Simulation summary

## hexagonal BN, +1.5% equibiaxial strain in (0001)
SCAN results
remark: doubtful
hole mass (harmonic mean over directions): 0.984 m_e

## rhombohedral ordered Mg0.5Zn0.5HfO3 [R3]
GGA-PBEsol results
remark: doubtful
hole mass (harmonic mean over directions): 2.117 m_e

## orthorhombic Be3O4Zn [Amm2]
GGA-PBE results
hole mass (harmonic mean over directions): 1.341 m_e
shear modulus (Hill average): 79.75 GPa
Young's modulus (Hill average): 206.4 GPa

## zinc-blende Si0.5Ge0.5, +0.75% equibiaxial strain in (001)
GFN1-xTB (tight binding) results
remark: doubtful: the gap is so narrow that the bands may be inverted
hole mass (harmonic mean over directions): 0.206 m_e

## monoclinic O5SbTa [P2/m]
GGA-PBEsol results
hole mass (harmonic mean over directions): 1.509 m_e
shear modulus (Hill average): 68.84 GPa
Young's modulus (Hill average): 178.9 GPa

## rhombohedral BiLiO3 [R-3c], pressure: 5 GPa
revTPSS results
remark: doubtful
hole mass (harmonic mean over directions): 2.518 m_e

## smithsonite (CO3Zn) [R-3c], pressure: 5 GPa
GGA-PBEsol results
hole mass (harmonic mean over directions): 1.624 m_e

## rhombohedral ordered Mg0.5Zn0.5TiO3 [R3], -0.5% equibiaxial strain in (0001)
WC results
remark: doubtful
hole mass (harmonic mean over directions): 1.984 m_e

## GeSiO4 [Fmmm], at 12 GPa
r²SCAN results
remark: doubtful
hole mass (harmonic mean over directions): 1.920 m_e

## trigonal Hf2O6Sn [P-3m1], in the unit cell of Hf2TiO6
GGA-PBEsol results
hole mass (harmonic mean over directions): 0.940 m_e

## tetragonal Ag2CaO2 [I41/amd]
r²SCAN results
hole mass (harmonic mean over directions): 0.541 m_e

## GeSi9 [R3m]
AM05 results
hole mass (harmonic mean over directions): 0.197 m_e